First-principles data

* Zn(N3)2 in P21/c: HSE06+D3 theoretical VBM–CBM gap 5.00 eV
* tetragonal Be<sub>7</sub>C<sub>2</sub>N<sub>2</sub> in #115: HSE06 theoretical VBM–CBM gap 2.78 eV
* rhombohedral MgZn<sub>2</sub>Ti<sub>2</sub>Nb<sub>2</sub>O<sub>12</sub> in #148: HSE06 theoretical VBM–CBM gap 4.96 eV
* orthorhombic MnGe<sub>7</sub>O<sub>16</sub> in #65: HSE06 theoretical VBM–CBM gap 3.17 eV
* orthorhombic ordered Mg<sub>0.5</sub>Zn<sub>0.5</sub>O in #26: HSE06 theoretical VBM–CBM gap 3.84 eV; vs measured: Mg0.5Zn0.5O (alloy): band gap = 4.5 eV (film)
* MgPtS3 in R-3: HSE06 theoretical VBM–CBM gap 2.09 eV
* alpha-Hg2MoO4 in C2/c: HSE06 theoretical VBM–CBM gap 2.93 eV
* orthorhombic Si<sub>2</sub>P<sub>2</sub>S in #36: DD-r2SCANH theoretical VBM–CBM gap 2.46 eV